Calculated properties

## CdHg3Zn4Se8 (P3m1), -0.8% isotropic strain within the (10-10) plane
DFT (r2SCAN) results
lattice parameter c: 27.36 Å
crystal density: 6.486 g/cm^3
mean nearest-neighbour distance: 2.515 Å
d_min(Hg–first shell): 2.622 Å
distance from Hg to its farthest first-shell neighbor: 2.637 Å
out-of-plane strain ε⊥ for the (10-10) orientation: 0.835 %

## LiCuPb2Cl6 (R3)
DFT (PBEsol) results
remark: doubtful
lattice parameter c: 18.67 Å
mean distance between the copper site and the 6 closest atoms: 3.010 Å

## MoCr3Al2C2 (P3m1), -0.5% isotropic strain within the (10-10) plane
DFT (r2SCAN) results
lattice parameter c: 12.80 Å
crystal density: 5.995 g/cm^3
mean nearest-neighbour distance: 2.143 Å
d_min(Mo–first shell): 2.101 Å
distance from Mo to its farthest first-shell neighbor: 2.106 Å
out-of-plane strain ε⊥ for the (10-10) orientation: 0.285 %

## MgZnSe2 (R3m), +1.6% biaxial strain in the (10-10) plane
hybrid DFT (HSE06) results
lattice parameter c: 41.14 Å
crystal density: 4.084 g/cm^3
mean nearest-neighbour distance: 2.516 Å
d_min(Zn–first shell): 2.487 Å
distance from Zn to its farthest first-shell neighbor: 2.523 Å
out-of-plane strain ε⊥ for the (10-10) orientation: -1.375 %

## Sn2GePb (P-6m2), -0.8% isotropic strain within the (10-10) plane
DFT (r2SCAN) results
lattice parameter c: 14.95 Å
crystal density: 6.471 g/cm^3
mean nearest-neighbour distance: 2.711 Å
d_min(Pb–first shell): 2.844 Å
distance from Pb to its farthest first-shell neighbor: 2.959 Å
out-of-plane strain ε⊥ for the (10-10) orientation: 0.617 %

## UCu2Si2 (P4/nmm), +2% isotropic strain within the (100) plane
DFT (PBEsol) results
lattice parameter c: 9.714 Å
crystal density: 9.034 g/cm^3
mean nearest-neighbour distance: 2.468 Å
d_min(U–first shell): 3.033 Å
distance from U to its farthest first-shell neighbor: 3.208 Å
out-of-plane strain ε⊥ for the (100) orientation: -2.061 %

## CaNiF6 (R-3), +2.4% isotropic strain within the (11-20) plane
hybrid DFT (HSE06) results
lattice parameter c: 14.32 Å
crystal density: 3.120 g/cm^3
mean nearest-neighbour distance: 1.836 Å
d_min(Ca–first shell): 2.291 Å
distance from Ca to its farthest first-shell neighbor: 2.312 Å
out-of-plane strain ε⊥ for the (11-20) orientation: -0.957 %

## Ba2CdF6 (I4/mmm)
hybrid DFT (HSE06) results
remark: doubtful: two programs disagree under PBEsol
lattice parameter c: 15.83 Å